DFT results

We ran r²SCAN on Sr2AlSn3 (Cm) and found that its rigidity modulus is 18.1 GPa, its modulus of elasticity is 47.0 GPa, its transverse contraction ratio is 0.30, its D_calc is 5.23 g/cm³, its inverse volume compressibility is 37.2 GPa and its universal elastic anisotropy (A_U) is 1.4.

We ran r²SCAN on BaPdPt2In4 (R-3m) and found that its rigidity modulus is 28.6 GPa, its modulus of elasticity is 75.3 GPa, its transverse contraction ratio is 0.31, its D_calc is 9.70 g/cm³, its inverse volume compressibility is 63.5 GPa and its universal elastic anisotropy (A_U) is 2.8.

We ran r²SCAN on SrAgIn2Sn (I4mm) and found that its rigidity modulus is 23.4 GPa, its modulus of elasticity is 60.7 GPa, its transverse contraction ratio is 0.30, its D_calc is 6.68 g/cm³, its inverse volume compressibility is 49.3 GPa and its universal elastic anisotropy (A_U) is 0.27.

We ran r²SCAN on CrB-type LuGa and found that its rigidity modulus is 53.8 GPa, its modulus of elasticity is 132 GPa, its transverse contraction ratio is 0.22, its D_calc is 9.24 g/cm³, its inverse volume compressibility is 79.2 GPa and its universal elastic anisotropy (A_U) is 0.41.

When TiIr4Zn2Sn (P4/mmm) is calculated with r²SCAN, the rigidity modulus is 70.2 GPa, the modulus of elasticity is 191 GPa, the transverse contraction ratio is 0.36, the D_calc is 15.1 g/cm³, the inverse volume compressibility is 232 GPa and the universal elastic anisotropy (A_U) is 4.7.

When CsVO(PO4) (P2_12_12_1) is calculated with r²SCAN+U, the rigidity modulus is 14.2 GPa, the modulus of elasticity is 36.5 GPa, the transverse contraction ratio is 0.29, the D_calc is 3.53 g/cm³, the inverse volume compressibility is 27.7 GPa and the universal elastic anisotropy (A_U) is 0.81.

Experimentally, Hg3S2F2 (I213) has a density of 8.68 g/cm³ (cubic, calculated from lattice parameter, X-ray density). When Hg3S2F2 (I2_13) is calculated with r²SCAN, the rigidity modulus is 10.3 GPa, the modulus of elasticity is 28.4 GPa, the transverse contraction ratio is 0.38, the D_calc is 8.53 g/cm³, the inverse volume compressibility is 39.5 GPa and the universal elastic anisotropy (A_U) is 3.7.

When Sc2Au (Pnma) is calculated with r²SCAN, the rigidity modulus is 36.1 GPa, the modulus of elasticity is 95.6 GPa, the transverse contraction ratio is 0.32, the D_calc is 7.47 g/cm³, the inverse volume compressibility is 89.3 GPa and the universal elastic anisotropy (A_U) is 0.67.

We ran r²SCAN on Zr2NiGeSi (C2/m) and found that its rigidity modulus is 75.4 GPa, its modulus of elasticity is 195 GPa, its transverse contraction ratio is 0.29, its D_calc is 6.93 g/cm³, its inverse volume compressibility is 157 GPa and its universal elastic anisotropy (A_U) is 0.73.

We ran r²SCAN on ordered BaZn2Ge1.5Si0.5 (P-4m2) and found that its rigidity modulus is 39.1 GPa, its modulus of elasticity is 97.0 GPa, its transverse contraction ratio is 0.24, its D_calc is 6.10 g/cm³, its inverse volume compressibility is 62.0 GPa and its universal elastic anisotropy (A_U) is 0.31.

When Ti2Sn(PO4)3 (R-3c) is calculated with r²SCAN+U, the rigidity modulus is 59.3 GPa, the modulus of elasticity is 155 GPa, the transverse contraction ratio is 0.31, the D_calc is 3.46 g/cm³, the inverse volume compressibility is 134 GPa and the universal elastic anisotropy (A_U) is 0.05.

We ran r²SCAN+rVV10 on Ca4SbNSe (Cmcm) and found that its rigidity modulus is 37.9 GPa, its modulus of elasticity is 92.4 GPa, its transverse contraction ratio is 0.22, its D_calc is 3.64 g/cm³, its inverse volume compressibility is 54.8 GPa and its universal elastic anisotropy (A_U) is 0.25.